DFT results

* the reaction C2H5* + O* → CH3CH* + OH* on Mo(321): r2SCAN+rVV10//rev-vdW-DF2 (remark: the same calculation in rev-vdW-DF2 missed its lab check) reaction barrier referenced to the separately adsorbed reactants 1.39 eV
* the reaction Rh(Cp)* + O* → Rh* + cyclo[CH(O)CHCHCHCH]* on Rh(211): rev-vdW-DF2 (remark: this method missed its lab check; the saddle is only one stage's, and another may be higher; a much lower path may exist; DFT didn't follow the whole path) reaction barrier referenced to the separately adsorbed reactants 2.28 eV
* the reaction Ir(acac)2* + O* → Ir(CH3C(O)CC(CH3)O)(acac)* + OH* on Ir(111), acac: acetylacetonate: r2SCAN+rVV10//rev-vdW-DF2 (remark: the same calculation in rev-vdW-DF2 missed its lab check; the barrier may be too low, as DFT didn't follow the whole path) reaction barrier referenced to the separately adsorbed reactants 1.50 eV
* reaction Ru(acac)2(CO)2* + O* → Ru(acac)(CO)2* + CH3C(O)2CHC(CH3)O* on Ru(10-15), acac: acetylacetonate: optB88-vdW//rev-vdW-DF2 (remark: the same calculation in rev-vdW-DF2 missed its lab check; a much lower path may exist; DFT didn't follow the whole path) reaction barrier referenced to the separately adsorbed reactants 1.42 eV